Simulation summary

[GGA-PBEsol] Pt4Cu3 (I4/mmm, #139): C33 = 253.9 GPa, C44 = 105.1 GPa, Poisson's ratio (Hill) = 0.353, polycrystalline longitudinal sound velocity = 4.418 km s⁻¹, isotropic aggregate V_S = 2.103 km s⁻¹, Θ_D (elastic) = 295.9 K
[GGA-PBEsol] RuCu2Pt2Pd4 (Imm2, #44): crystal density = 13.79 g/cc, mean distance to the closest neighbouring atom = 2.643 Å, a = 3.830 Å, cell length b = 8.113 Å, c lattice constant = 8.090 Å, ⟨d⟩ from the Ru site to its 12 NNs = 2.677 Å
[MACE-MPA-0 (machine-learned potential)] CoCu3In4 (P4/mmm, #123) (remark: doubtful: it relaxed to a cell whose proportions differ from the given one's by over 8%): cell volume per atom = 17.0 Å3/atom
[LDA] HfGeSi2O8 (Pm) (remark: doubtful: it includes the strain energy of another functional's geometry): formation enthalpy = -2.89 eV/atom
[LDA] Ta9Ir (C2/m, #12), -1% uniaxial strain along [010]: DOS near E_F (about ±0.2 eV) = 0.938 states/eV per atom
[DD-RSH-CAM] C8H10N2O6 (P1, #1): calculated energy band gap = 7.03 eV
[WC] RbZn2Br5 (C2, #5), on the lattice of RbZn2I5: conduction-band effective mass = 0.42 m0
[HSE06+D3] PdO2F2 (P-1, #2), at 2 GPa: first-shell F bond distance (max.) = 2.103 Å, ΔV/V_0 = -6.043 %
[r²SCAN] alpha-niobium dioxide: a = 13.73 Å, c lattice constant = 5.989 Å, crystal density = 5.880 g/cc, mean distance to the closest neighbouring atom = 1.954 Å [measured: a = 4.837 Å (tetragonal, subcell; superstructure a is 2√2 times larger, X-ray and electron diffraction), density = 5.9 g/cm³ (tetragonal, theoretical density)]
[MACE-MPA-0+D3(BJ) (machine-learned potential)] Hf2Zr2S7Se (P3m1): lowest ω_opt(Γ) (< 0 if imaginary) = 14.19 cm^-1
[LDA] Ir3Co4Rh (P4mm): DOS near E_F (about ±0.2 eV) = 1.273 states/eV per atom, spin polarization near the Fermi level = -9.04 %, max. atomic spin moment m_s = 1.575 μB
[rSCAN] CdMnSe2 (R3m, #160) (remark: not the ground state): magnetic moment per atom = 1.25 μB/atom
[PET-OMat-S (machine-learned potential)] K2CrCl2Br2 (I4/mmm, #139): formation enthalpy = -1.57 eV/atom
[LDA] NbGa (Pnma, #62): calculated energy band gap = 0.00 eV
[PET-OMat-S (machine-learned potential)] TiRhCoSn (R3m, #160): formation enthalpy = -0.51 eV/atom
[r²SCAN] Ti3Nb3Ge4 (Amm2, #38): formation enthalpy = -0.65 eV/atom